{"formula": "CdHgZnSe3", "sg": "Imm2, No. 44", "xc": "WC", "remark": "doubtful: the gap is so narrow that the bands may be crossed or inverted", "calculated lowest direct bandgap [eV]": 0.054}
{"formula": "Sn5SSe3Te", "sg": "R3m, No. 160", "case": "+1.5% strain along [0001], no Poisson relaxation", "xc": "HISS", "remark": "doubtful: a control may not isolate what it is meant to, or may not be quite as described", "calculated lowest direct bandgap [eV]": 0.504, "strain energy Es [meV per atom]": 0.660, "longitudinal stress in uniaxial tension (+) or compression (−) [GPa]": 0.432}
{"formula": "LaLiSTe", "sg": "R-3m, No. 166", "xc": "r2SCAN", "calculated lowest direct bandgap [eV]": 2.791}
{"formula": "Cu2HgO4", "sg": "I41/amd, No. 141", "case": "at the lattice parameters of Cu2ZnO4", "xc": "B3LYP+SOC", "calculated lowest direct bandgap [eV]": 2.467}
{"formula": "CdInAsS", "sg": "R3m, No. 160", "case": "+1.5% strain along [0001], no Poisson relaxation", "xc": "r2SCAN", "calculated lowest direct bandgap [eV]": 0.426}
{"formula": "ZrSSe", "sg": "P3m1", "case": "+1% biaxial strain in the (0001) plane", "xc": "HSE06+D3(BJ)", "calculated lowest direct bandgap [eV]": 2.057}
{"formula": "MgS", "sg": "P63/mmc, No. 194", "case": "at the lattice parameters of MgSe", "xc": "TASK", "calculated lowest direct bandgap [eV]": 5.008}
{"formula": "YCuSe2", "sg": "P2/m, No. 10", "xc": "M05", "calculated lowest direct bandgap [eV]": 2.928}
{"formula": "orthorhombic perovskite MgTiO3", "sg": "Pnma", "xc": "SOGGA", "calculated lowest direct bandgap [eV]": 2.434, "experiment": "MgTiO3 (R-3): band gap 3.7 eV (298 K)"}
{"formula": "NaGaO2", "sg": "I-42d, No. 122", "xc": "HISS", "calculated lowest direct bandgap [eV]": 5.572}
{"formula": "CaZrTeO6", "sg": "P312, No. 149", "xc": "TPSS", "calculated lowest direct bandgap [eV]": 3.075}
{"formula": "scheelite-type SrZnF4", "xc": "HSE06", "calculated lowest direct bandgap [eV]": 7.501}
{"formula": "In2GeCl2Br2", "sg": "Immm, No. 71", "xc": "HSE06", "calculated lowest direct bandgap [eV]": 2.524}
{"formula": "GeSi9", "sg": "Imm2", "xc": "GW (G0W0@PBE)", "calculated lowest direct bandgap [eV]": 1.219}
{"formula": "HgMg5S4Te2", "sg": "R3, No. 146", "xc": "HSE06", "calculated lowest direct bandgap [eV]": 2.233}
{"formula": "InGeS3", "sg": "P-31m, No. 162", "xc": "LDA", "calculated lowest direct bandgap [eV]": 1.429}
{"formula": "1T-SnSe2", "sg": "P-3m1, No. 164", "xc": "HSE12s", "calculated lowest direct bandgap [eV]": 1.852, "experiment": "smallest direct gap 1.62 eV (CdI2 type, single crystal, 300 K, forbidden direct transitions, optical absorption edge)"}
{"formula": "RbLiCdO2", "sg": "C2/m", "xc": "HSE06", "calculated lowest direct bandgap [eV]": 2.689}
{"formula": "ordered Rb0.6Li0.4I", "sg": "Immm, No. 71", "xc": "r2SCAN", "calculated lowest direct bandgap [eV]": 4.215}
{"formula": "KBrF2", "sg": "P63/mmc, No. 194", "xc": "rSCAN", "calculated lowest direct bandgap [eV]": 3.014}
{"formula": "ordered MgS0.2Se0.8", "sg": "I4/mmm, No. 139", "case": "+1.5% equibiaxial strain in (001), other strain components zero", "xc": "HSE06", "calculated lowest direct bandgap [eV]": 2.874}
{"formula": "LiCdPTe4", "sg": "I-4, No. 82", "xc": "HSE12", "calculated lowest direct bandgap [eV]": 2.214}
{"formula": "KHS", "sg": "P21/m, No. 11", "xc": "HSE06", "calculated lowest direct bandgap [eV]": 4.390}
{"formula": "SrPdH4", "sg": "Immm, No. 71", "xc": "LDA", "calculated lowest direct bandgap [eV]": 1.938}